Computed values

formula  case  functional  remark  ZPE correction to the energy of the reactant complex (relative to the isolated molecule and pristine glass) [eV]  reaction-energy zero-point correction ΔZPE (free gas and pristine glass as reference) [eV]
hydrogenated silicon-rich silicon nitride (SRN, a-SiN:H, H atomic fraction 13%) represented by Si52N56H16  reaction Si-Si + NH3 → Si-NH2 + H-Si of one molecule with one Si-Si bond, for a typical Si–Si bond of 2.34 Å, with 3 N and 1 Si neighbors on the attacked atom and 2 N and 2 Si on the leaving atom, whose other bonds make angles of 98°, 118° and 121° with this bond  r2SCAN+rVV10  the glass is a bond-switching model; other bonds change too  0.14  0.07